Simulation summary

Within HSEsol, neutral oxygen at an interstitial site in orthorhombic CrNiGe (space group No. 63) (periodic cell with 24 atoms) is found to have a density of states within about 0.4 eV of the Fermi energy of 0.269 states/eV per atom, a total magnetic moment per cell of 0.057 Bohr magnetons and a maximum spin magnetic moment on a single atom of 3.303 Bohr magnetons.

Within hybrid DFT (HSE06), SrPd2Au4 (space group I4/mmm) is found to have a density of states within about 0.4 eV of the Fermi energy of 0.232 states/eV per atom.

Within DFT (r2SCAN), nickel at the iron position in CuAl2-type FeGe₂ (substituted fraction x = 1/8) is found to have a density of states within about 0.4 eV of the Fermi energy of 0.422 states/eV per atom, a DOS spin polarization near EF of -10.33 %, a total magnetic moment per cell of 9.952 Bohr magnetons and a maximum spin magnetic moment on a single atom of 2.063 Bohr magnetons.

Within hybrid DFT (HSE06), a neutral palladium vacancy (site 5 of 5) in tetragonal ordered Zr₀.₅Ti₀.₅Pd₇ (space group No. 123) (periodic cell with 32 atoms) is found to have a density of states within about 0.4 eV of the Fermi energy of 0.528 states/eV per atom.